Computed values

At the HSE06 ΔSCF on r2SCAN+rVV10 geometries level, a C atom (in C2H5Zn; bonded to 3 H and C) of the adsorbed product of the step O-H* + ZnEt2 → O-ZnEt* + C2H6 on hydroxylated monoclinic ZrO2(-111), with 2.3 terminal OH, 2.3 bridging OH and 2.3 H2O per nm² (coverage 0.75 per nm²) (remark: not checked against measurements; the product may have lower forms) shows a C 1s CLS referenced to C bonded to 3 H and C in the free ZnEt2 molecule of -0.92 eV.

According to HSE06 ΔSCF on r2SCAN+rVV10 geometries, a C atom (in a molecule with no bond to the surface; bonded to 3 H and O) of intact adsorbed Hf(MeCp)2Me(OMe) on α-cristobalite SiO2(101) with OSiMe3 and OH coverages of 2.4 and 2.4 nm⁻² (areal coverage of 0.61 per square nanometer) (remark: not checked against measurements; one of several forms of this termination) has a core-level C 1s binding-energy shift (relative to C bonded to 3 H and O in gaseous Hf(MeCp)2Me(OMe)) of -1.34 eV.

At the PBEsol ΔSCF on r2SCAN+rVV10 geometries level, a C atom (bonded to H and 2 C; one of 3 alike) of intact adsorbed MgCp2 on pristine TiN(100) (areal coverage of 0.86 per square nanometer) (remark: not checked against measurements; partly dissociated, with a bond stretched by over 18%) shows a core-level C 1s binding-energy shift (relative to C bonded to H, 2 C and Mg in gaseous MgCp2, after adding the adsorbate-free surface's work function) of -2.41 eV.

At the PBEsol ΔSCF on r2SCAN+rVV10 geometries level, a C atom (bonded to 3 H and N; one of 6 alike) of intact adsorbed ZrCp(NMe2)3 on surface-hydroxylated m-HfO2(-111) (2.3 OH_t and 2.3 OH_br per nm²) (areal coverage of 0.76 per square nanometer) (remark: not checked against measurements) shows a C 1s core-level shift (CLS) referenced to C with 3 H and one N as bonded neighbors in an isolated ZrCp(NMe2)3 molecule of 0.02 eV.

At the RPBE ΔSCF on r2SCAN+rVV10 geometries level, a C atom (bonded to 2 C and N; one of 2 alike) of intact adsorbed benzotriazole on clean C54 TiSi2(001) surface (areal coverage of 0.64 per square nanometer) (remark: not checked against measurements; the thin slab distorts; the surface is metastable, as it has a lower form) shows a core-level C 1s binding-energy shift (relative to C bonded to N and 2 C in gaseous benzotriazole, a mean over 2 such atoms, after adding the adsorbate-free surface's work function) of -2.05 eV.

At the r2SCAN ΔSCF on r2SCAN+rVV10 geometries level, a C atom (in C11H19O2; bonded to O and 2 C; one of 2 alike) of reacted 2,2,6,6-tetramethyl-3,5-heptanedione (enol) (split into C11H19O2 (on Mo) and H (on O)) on Mo(110) with half a monolayer of O adsorbed at three-fold hollows in a (2×1) pattern (areal coverage of 0.55 per square nanometer) (remark: not checked against measurements; other products may be lower) shows a core-level C 1s binding-energy shift (relative to C bonded to O and 2 C in gaseous Hthd, a mean over 2 such atoms, after adding the adsorbate-free surface's work function) of -1.63 eV, an initial-state part of the C 1s shift (relative to C bonded to O and 2 C in gaseous Hthd, a mean over 2 such atoms, after adding the adsorbate-free surface's work function) of 1.83 eV and a final-state (screening) part of the C 1s shift (relative to C bonded to O and 2 C in gaseous Hthd, a mean over 2 such atoms, after adding the adsorbate-free surface's work function) of -3.46 eV.

According to RPBE ΔSCF on r2SCAN+rVV10 geometries, a C atom (bonded to 3 H and C; one of 3 alike) of intact adsorbed AlEt3 on bare cubic TaN(100), distorted (coverage 0.65 per nm²) (remark: not checked against measurements; the thin slab distorts; the surface is metastable, as it has a lower form; the slab is probably too thin, so it may be 0.4 eV off) has a core-level C 1s binding-energy shift (relative to C bonded to 3 H and C in gaseous AlEt3, after adding the adsorbate-free surface's work function) of -1.57 eV.

At the PBEsol ΔSCF on r2SCAN geometries level, the B_C–S_C pair in cubic diamond (carbon) (charge -1, atom: C with 3 C at 1.53 to 1.54 Å and 1 B at 1.55 Å, 1.5 Å from the defect) (remark: such values missed their lab check; one k-point can split like atoms by about 0.3 eV) shows a C 1s core-level shift (CLS) referenced to the ideal bulk crystal of -1.92 eV.

According to HSE06 ΔSCF on r2SCAN+rVV10 geometries, a C atom (in C5H7O2; bonded to H and 2 C) of reacted acetylacetone (enol) (split into C5H7O2 (on Zn) and H (on O)) on bare w-ZnO(10-10) (areal coverage of 0.75 per square nanometer) (remark: not checked against measurements; other products may be lower) has a C 1s core-level shift (CLS) referenced to the C with H and 2 C as bonded neighbors in an isolated Hacac molecule of -0.71 eV.

At the r2SCAN ΔSCF on r2SCAN+rVV10 geometries level, a C atom (in a molecule with no bond to the surface; bonded to 2 H, N and C; one of 2 alike) of intact adsorbed trimethyl(pyrrolidino)silane on (0001)-oriented α-Al2O3 with its surface hydroxylated to 15.3 bridging OH per nm² (areal coverage of 0.73 per square nanometer) (remark: not checked against measurements) shows a core-level C 1s binding-energy shift (relative to C bonded to 2 H, N and C in gaseous SiMe3(NC4H8)) of -0.88 eV, an initial-state part of the C 1s shift (relative to C bonded to 2 H, N and C in gaseous SiMe3(NC4H8)) of -0.02 eV and a final-state (screening) part of the C 1s shift (relative to C bonded to 2 H, N and C in gaseous SiMe3(NC4H8)) of -0.86 eV.

At the PBEsol ΔSCF on r2SCAN geometries level, Ge on Si's site next to interstitial F in 4H-SiC (space group P63mc) (4H polytype, charge -1, on the Si site with 4 C at 1.88 to 1.89 Å, atom: C with 3 Si at 1.83 to 1.93 Å, 1 Ge at 1.98 Å and 1 F at 2.27 Å, 2.0 Å from the defect) (remark: such values missed their lab check) shows a carbon 1s core-electron binding energy minus its value at the same site in the defect-free lattice of -0.52 eV and a C 1s binding energy minus its site-averaged value in the defect-free lattice of -0.54 eV.

According to r2SCAN ΔSCF on r2SCAN+rVV10 geometries, a C atom (bonded to 3 H, and to Ir of the surface) of intact adsorbed CH3 on 0.25 ML O(fcc)/Ir(111)-(2×2) (areal coverage of 0.98 per square nanometer) (remark: not checked against measurements) has a work-function-corrected C 1s binding energy shift vs. C with 4 bonded H neighbours in CH4 vapour (Φ of the adsorbate-free surface added) of -2.78 eV, a carbon 1s chemical shift (initial-state part, relative to carbon bonded to 4 H in CH4 vapour, after adding the work function of the surface without adsorbates) of 1.11 eV and a final-state (FS) term of the C 1s CLS (ref. C bound to 4 H in CH4 gas, adsorbate-free surface WF added) of -3.89 eV.

According to r2SCAN ΔSCF on r2SCAN+rVV10 geometries, a C atom (in C2H6Al; bonded to 3 H and Al; C-Al 1.98 Å) of the adsorbed product of the step AlMe3 → AlMe2* + Me* on bare InAs(110) (coverage 0.64 per nm²) (remark: not checked against measurements; the product may have lower forms) has a C 1s core-electron binding energy shift (ΔCEBE) relative to C attached to 3 H and Al in an isolated Al(CH3)3 molecule of -1.12 eV, an initial-state C 1s CLS (ref.: C bonded to 3 H and Al in gas-phase TMA, AlMe3) of 1.02 eV and a C 1s CLS final-state contribution (ref. C bonded to 3 H and Al, gaseous TMA) of -2.14 eV.

According to PBEsol ΔSCF on r2SCAN+rVV10 geometries, a C atom (bonded to H and 2 C, and to 3 W of the surface; one of 2 alike) of intact adsorbed MgCp2 on adsorbate-free W (110) facet (areal coverage of 0.88 per square nanometer) (remark: not checked against measurements; partly dissociated, with a bond stretched by over 18%) has a core-level C 1s binding-energy shift (relative to C bonded to H, 2 C and Mg in gaseous MgCp2, after adding the adsorbate-free surface's work function) of -0.30 eV.

According to RPBE ΔSCF on r2SCAN+rVV10 geometries, a C atom (bonded to O and 2 C, and to Pt of the surface; C-O 1.34 Å, C-C 1.43 to 1.53 Å, C-surface Pt 2.24 Å) of intact adsorbed hexafluoroacetylacetone (enol) on bare Pt(111) (coverage 0.94 per nm²) (remark: not checked against measurements) has a core-level C 1s binding-energy shift (relative to C bonded to O and 2 C in gaseous Hhfac, 1.31, 1.36 and 1.52 Å from its heavy neighbours, after adding the adsorbate-free surface's work function) of -2.58 eV.

According to r2SCAN ΔSCF on r2SCAN+rVV10 geometries, a C atom (bonded to 3 F and C; one of 2 alike) of intact adsorbed hexafluoroacetylacetone (enol) on bare β-Si3N4 (0001) surface (areal coverage of 0.67 per square nanometer) (remark: not checked against measurements; the surface is metastable, as it has a lower form; at best metastable, as a reacted form is lower) has a carbon 1s core-level shift relative to C bonded to 3 F and C in hexafluoroacetylacetone vapour, averaged over 2 such atoms of -1.33 eV, an initial-state part of the C 1s shift (relative to C bonded to 3 F and C in gaseous Hhfac, a mean over 2 such atoms) of -0.09 eV and a final-state (screening) part of the C 1s shift (relative to C bonded to 3 F and C in gaseous Hhfac, a mean over 2 such atoms) of -1.24 eV.

At the HSE06 ΔSCF on r2SCAN+rVV10 geometries level, a C atom (in C5H7O2; bonded to 3 H and C; one of 2 alike) of reacted acetylacetone (enol) (split into C5H7O2 (on Ti) and H (on O)) on bare rutile-phase TiO2 (110) substrate (areal coverage of 0.87 per square nanometer) (remark: not checked against measurements; other products may be lower) shows a ΔBE(C 1s) relative to the C bonded to 3 H and C in gaseous acacH, average of 2 such atoms of -0.17 eV.

At the r2SCAN ΔSCF on r2SCAN+rVV10 geometries level, a C atom (bonded to 4 C) of intact adsorbed dicobalt hexacarbonyl tert-butylacetylene on adsorbate-free Cu (111) facet (areal coverage of 0.67 per square nanometer) (remark: not checked against measurements; partly dissociated, with a bond stretched by over 18%) shows a core-level C 1s binding-energy shift (relative to C bonded to 4 C in gaseous CCTBA, after adding the adsorbate-free surface's work function) of -1.71 eV, an initial-state part of the C 1s shift (relative to C bonded to 4 C in gaseous CCTBA, after adding the adsorbate-free surface's work function) of 0.11 eV and a final-state (screening) part of the C 1s shift (relative to C bonded to 4 C in gaseous CCTBA, after adding the adsorbate-free surface's work function) of -1.82 eV.

According to PBEsol ΔSCF on r2SCAN+rVV10 geometries, a C atom (in CH3Ga; bonded to 3 H and Ga) of reacted GaMe3 (split into CH3Ga (on Ga and N) and 2 × CH3 (on Ga)) on bare GaN(10-10) (coverage 1.01 per nm²) (remark: not checked against measurements; other products may be lower) has a C 1s core-level shift relative to C bonded to 3 H and Ga in gas-phase GaMe3 of 0.14 eV.

At the r2SCAN ΔSCF on r2SCAN+rVV10 geometries level, a C atom (bonded to F, and to 3 Ru of the surface) of intact adsorbed CF on (0001) face of ruthenium with 25% of its hcp hollows filled by oxygen in a 2×2 superstructure (areal coverage of 0.99 per square nanometer) (remark: not checked against measurements; at best metastable, as a reacted form is lower) shows a work-function-corrected C 1s binding energy shift vs. C with 4 bonded H neighbours in CH4 vapour (Φ of the adsorbate-free surface added) of -0.70 eV, a carbon 1s chemical shift (initial-state part, relative to carbon bonded to 4 H in CH4 vapour, after adding the work function of the surface without adsorbates) of 4.40 eV and a final-state (FS) term of the C 1s CLS (ref. C bound to 4 H in CH4 gas, adsorbate-free surface WF added) of -5.10 eV.

According to PBEsol ΔSCF on HSE06 geometries, a C atom (bonded to 4 Si at 1.81 to 1.98 Å; 2.8 Å from the defect's centre; 1.3 Å into the 4H-SiC from the interface at the Si face (0001) of 4H-SiC) at interstitial H (charge +1; 1.5 Å into the amorphous SiO2 from the interface at the Si face (0001) of 4H-SiC) in a stack of nitrided SiO2 on the polar faces of 4H-SiC (remark: atoms' shifts narrowly missed their lab check; one small model of the interface; includes a wider rearrangement of the stack; atoms move off their sites) has a C 1s chemical shift relative to the same atom in the absence of the defect of 2.22 eV, an initial-state component of the C 1s CLS vs. the same atom in the defect-free cell of 2.42 eV and a core-hole screening contribution to the C 1s shift with respect to the same atom in the absence of the defect of -0.20 eV.

According to r2SCAN ΔSCF on r2SCAN+rVV10 geometries, a C atom (in C5H8O2; bonded to 3 H and C; one of 2 alike) of reacted acetylacetone (enol) (inserted into a surface Si-Si bond) on Si(100)-(2×1), with one OH and one H on each dimer, and every OH on the same side of the row (coverage 0.85 per nm²) (remark: not checked against measurements; the surface is metastable, as it has a lower form; other products may be lower) has a ΔBE(C 1s) relative to the C bonded to 3 H and C in gaseous acacH, average of 2 such atoms of -2.02 eV, an initial-state part of the C 1s shift (relative to C bonded to 3 H and C in gaseous Hacac, a mean over 2 such atoms) of -0.18 eV and a final-state (screening) part of the C 1s shift (relative to C bonded to 3 H and C in gaseous Hacac, a mean over 2 such atoms) of -1.84 eV.

According to HSE06 ΔSCF on r2SCAN+rVV10 geometries, a C atom (bonded to 3 H and N; one of 4 alike) of intact adsorbed SiMe2(NMe2)2 on pristine Cu2O(111) (areal coverage of 0.81 per square nanometer) (remark: not checked against measurements; another termination may be more stable; the surface is metastable, as it has a lower form) has a C 1s core-electron binding energy shift (ΔCEBE) from C with 3 H and one N as bonded neighbors in an isolated Me2Si(NMe2)2 molecule of -0.09 eV.

At the HSE06 ΔSCF on r2SCAN+rVV10 geometries level, a C atom (in C2H5Al; bonded to 3 H and C) of the adsorbed product of the step O-H* + O-AlEt2* → (O)2AlEt* + C2H6 (earlier: AlEt3 monomer binds at O-H and loses Et as C2H6) on amorphous Ta2O5 with 4.7 OH per nm² (coverage 0.79 per nm²) (remark: not checked against measurements; one small patch, and a learned potential made the glass; the surface is metastable, as it has a lower form; the product may have lower forms) shows a C 1s XPS chemical shift vs. C bonded to 3 H and one C in gaseous triethylaluminium of -1.25 eV.